Calculated properties

When Ca migration by the vacancy mechanism in Ru2Al3 (I4/mmm) (on Al's site, paired with a vacancy of Al) is calculated with RPBE on r2SCAN geometries (remark: not checked against measurements), the solute–vacancy binding enthalpy at 0 K (positive when the pair is bound) is 0.56 eV.